Computed values

Q: What does r2SCAN+rVV10 give for PbBiCuO2Se (space group P4/nmm) (orbitals: Bi Cu O Pb Se)?
A: The relative Bi-p weight at the conduction band edge of the isolated layer is 65 %, the Cu s contribution to the monolayer conduction band minimum is 5 %, the contribution of copper d orbitals to the bottom of the conduction band of an isolated single layer is 1 %, the O s contribution to the monolayer conduction band minimum is 6 %, the relative O-p weight at the conduction band edge of the isolated layer is 3 % and the Pb s contribution to the monolayer conduction band minimum is 2 %.